Formula & Case & Theory & Sc–H distance (center to ligand) [angstrom] & Sc–O distance (center to ligand) [angstrom] & ∠H–Sc–O [deg] & O–Sc–O valence angle [deg] \\
\hline
gaseous ScH(OiPr)2⁻ & doublet, anion of: hydridodiisopropoxoscandium & ωB97X-D3(BJ) & 1.916 & 1.918 & 111 & 116 \\